DFT results

| Formula | Symmetry | Theory | Remark | ΔE (vs. P213 phase) [meV atom⁻¹] |
|---|---|---|---|---|
| PtSbSe | Pmn21 | hybrid DFT (HSE06) | doubtful: it includes the strain energy of another functional's geometry | 24.18 |
| NiGe | F-43m | MACE-MPA-0 (machine-learned potential) | - | 480.1 |
| PtTi | Pnma | LDA (VWN) | doubtful: it includes the strain energy of another functional's geometry | -147.0 |